HSE06 hybrid DFT run on Al1 As4 In5 Sb2 (Pm) finished: theoretical energy band gap = 0.2 eV
HSE06 hybrid DFT run on Ge1 Se3 Sn1 (P-31m), atomically thin sheet, 2 layers finished: theoretical energy band gap = 0.0 eV